{"compound": "NaBa2SrCdAsS3", "space_group": "R3m, No. 160", "method": "DFT-r2SCAN", "magnetic moment [Bohr magnetons per atom]": 0.00}
{"compound": "NbRe2N2", "space_group": "P6_3/mmc, No. 194", "method": "DFT-r2SCAN", "magnetic moment [Bohr magnetons per atom]": 0.00}
{"compound": "MgSi10B2O24", "space_group": "Cm, No. 8", "method": "DFT-r2SCAN", "magnetic moment [Bohr magnetons per atom]": 0.00}
{"compound": "Pt5Ge4", "space_group": "I4/m, No. 87", "method": "DFT-PBEsol", "magnetic moment [Bohr magnetons per atom]": 0.00}
{"compound": "Cu(HSO4)2", "space_group": "P2_1/c, No. 14", "method": "r2SCAN+U+rVV10", "remark": "the magnetic order is undecided", "magnetic moment [Bohr magnetons per atom]": 0.08}
{"compound": "TaNb2CdP2S2", "space_group": "P-6m2, No. 187", "method": "DFT-r2SCAN", "magnetic moment [Bohr magnetons per atom]": 0.00}
{"compound": "Y4PoTe5", "space_group": "F222, No. 22", "method": "r2SCAN+rVV10", "magnetic moment [Bohr magnetons per atom]": 0.00}
{"compound": "MnZn5In11AlSn6Sb24", "space_group": "P1, No. 1", "method": "r2SCAN+rVV10", "magnetic moment [Bohr magnetons per atom]": 0.00}
{"compound": "YPt", "space_group": "P6_3/mmc, No. 194", "method": "BEEF-vdW", "magnetic moment [Bohr magnetons per atom]": 0.00}
{"compound": "Ta4Nb2Al7", "space_group": "R-3m, No. 166", "method": "DFT-r2SCAN", "magnetic moment [Bohr magnetons per atom]": 0.00}
{"compound": "Ba2IF3", "space_group": "P4/nmm", "method": "DFT-r2SCAN", "magnetic moment [Bohr magnetons per atom]": 0.00}
{"compound": "BaLaInSiO6", "space_group": "F-43m", "method": "DFT-r2SCAN", "magnetic moment [Bohr magnetons per atom]": 0.00}
{"compound": "Fe3Al2Si4", "space_group": "Cmcm, No. 63", "method": "DFT-r2SCAN", "magnetic moment [Bohr magnetons per atom]": 0.00}
{"compound": "Na3Sr4AgTe4F4", "space_group": "P-42m, No. 111", "method": "r2SCAN+rVV10", "magnetic moment [Bohr magnetons per atom]": 0.00}
{"compound": "KLiCuPO4", "space_group": "P32", "method": "DFT-HSE06", "magnetic moment [Bohr magnetons per atom]": 0.00}
{"compound": "Ga4SnSb2Te", "space_group": "I-42m, No. 121", "method": "HSEsol", "magnetic moment [Bohr magnetons per atom]": 0.00}